DFT results

Calculations on Sr_Y (next to 12 Ni and 4 Y) in rhombohedral Y3Ni8Ag (R3m) (1 in 9) with BEEF-vdW (remark: doubtful: it includes the strain energy of another functional's geometry) yield a ΔE_sub of 1.53 eV.